Calculated properties

Crystal & System & Theory & Remark & Calculated band gap (at the transition state) [eV] \\
\hline
polar orthorhombic (Pca21) HfO2 with Ni on 6.25% of the cation sites and compensating vacancies on 3.12% of the O sites & stress-free, one quasi-random Hf30Ni2O62 cell, uniform polarization reversal with the polar and spacer layers swapping roles & HSE06 on r2SCAN+rVV10 geometries & another path to the same state is lower & 4.21 \\